{"formula": "Cu₈Cd₄Sn₃OsTe₈Se₈", "sg": "#44", "xc": "HSE", "theoretical bandgap energy [eV]": 0.57}
{"formula": "YSeBr", "sg": "Pmmn", "xc": "r²SCAN", "calculated density [g/cm³]": 4.25, "energy relative to competing phases [meV/atom]": -8, "cohesive energy per atom [eV per atom]": 4.85}
{"formula": "CdO", "sg": "#225", "xc": "r2SCAN+rVV10", "net magnetic moment μ [Bohr magnetons per atom]": 0.00}
{"formula": "IrS₂", "sg": "#62", "xc": "HSE", "theoretical minimum direct band gap [eV]": 1.18, "theoretical electronic band gap E_g with SOC included [eV]": 1.10, "experimental value": "optical gap = 0.9 eV (300 K, direct), optical gap = 0.9 eV (298 K)"}
{"formula": "CdAlSbS", "sg": "#29", "xc": "HSE", "theoretical bandgap energy [eV]": 1.86}
{"formula": "Mg₃N₂", "sg": "#206", "xc": "HSE", "theoretical minimum direct band gap [eV]": 2.75, "experimental value": "band gap = 2.8 eV (anti-bixbyite)"}
{"formula": "CsTl₃Bi₂", "sg": "#65", "xc": "r2SCAN+rVV10", "theoretical bandgap energy [eV]": 0.00}
{"formula": "fergusonite LaNbO₄", "sg": "#15", "xc": "r2SCAN+rVV10", "net magnetic moment μ [Bohr magnetons per atom]": 0.00}
{"formula": "NaZr3N4", "sg": "R-3m", "xc": "r²SCAN", "ΔH_f [eV per atom]": -1.67}
{"formula": "Co₃PbSn₅", "sg": "#12", "xc": "r²SCAN", "remark": "with spin-orbit coupling", "energy relative to competing phases [meV/atom]": 123}
{"formula": "Ni6SnTe2", "sg": "I4mm", "xc": "r²SCAN", "calculated density [g/cm³]": 8.86, "energy relative to competing phases [meV/atom]": 38, "cohesive energy per atom [eV per atom]": 4.11, "N(E_F) [per eV per atom]": 0.56}
{"formula": "CuGeSiP₃", "sg": "#8", "xc": "HSE", "theoretical bandgap energy [eV]": 0.38}
{"formula": "BeCdSi2P4", "sg": "I-4", "case": "(102) surface", "xc": "r²SCAN", "γ_surf [J/m^2]": 0.94}
{"formula": "MgHg₄Te₅(1110) surface", "sg": "#119", "xc": "r²SCAN", "non-dissociative CH₄ adsorption energy with the r2SCAN functional [eV]": -0.15}
{"formula": "boron subarsenide (B₆As)", "case": "(0001)-oriented surface, atoms: as cut", "xc": "band alignment in G0W0 (on r2SCAN's bands)", "remark": "a learned potential puts a cut that couldn't be used 0.38 J/m² lower", "E_vac − E_VBM at the G0W0 level [eV]": 7.54, "electron affinity χ at the G_0W_0 level [eV]": 3.97}
{"formula": "CaEu₄O₅", "sg": "#87", "xc": "r²SCAN", "net magnetic moment μ [Bohr magnetons per atom]": 2.80}
{"formula": "LiSn₂P₃", "sg": "#36", "xc": "r²SCAN", "net magnetic moment μ [Bohr magnetons per atom]": 0.00}
{"formula": "Cu₃AsSe₂S₂", "sg": "#5", "xc": "HSE", "theoretical minimum direct band gap [eV]": 0.79, "calculated density [g/cm³]": 5.06, "energy relative to competing phases [meV/atom]": 5}
{"formula": "NaGaSi₂O₆ clinopyroxene", "xc": "G0W0 from r2SCAN", "theoretical G₀W₀ quasiparticle band gap [eV]": 7.99}
{"formula": "ZnCd2MgSe4", "sg": "I-4", "case": "K incorporated on the Zn sublattice", "xc": "r2SCAN+rVV10, against HSE06's band edges", "acceptor level position above E_v [eV]": 0.98, "min(E_T − E_V, E_C − E_T) for the deepest defect level [eV]": 0.98}
{"formula": "Hf₄C₃O", "sg": "#65", "xc": "r2SCAN+rVV10", "net magnetic moment μ [Bohr magnetons per atom]": 0.00}
{"formula": "Sb₂S₆O₂₁(001) surface", "sg": "#2", "xc": "HSE06, as a correction to r2SCAN+rVV10", "IP_HSE06 [eV]": 9.96, "E_vac − E_CBM (HSE06, most stable face) [eV]": 3.87}
{"formula": "Ca₂TiN₂", "sg": "#164", "xc": "r2SCAN+rVV10", "bulk modulus B_0 [GPa]": 87}
{"formula": "Bi7Ta3O18", "sg": "C2/m", "xc": "HSE", "theoretical minimum direct band gap [eV]": 3.68}